ScCuSi (Pnma), r2SCAN structure, axes b < a < c by LAK -> average Fermi velocity 3.18 ×10⁵ m/s
InTaSe₂ (indium tantalum selenide) (P6̄m2, hexagonal), r2SCAN structure by HSE06 (remark: the lattice has imaginary phonons at 295 K in one or more functionals) -> average Fermi velocity 6.95 ×10⁵ m/s
intermetallic Zr₅Al₄ (P6₃/mcm, hexagonal), r2SCAN structure by PBEsol -> average Fermi velocity 2.87 ×10⁵ m/s
silver subfluoride (Ag2F) (P-3m1), r2SCAN structure by r2SCAN -> average Fermi velocity 11.0 ×10⁵ m/s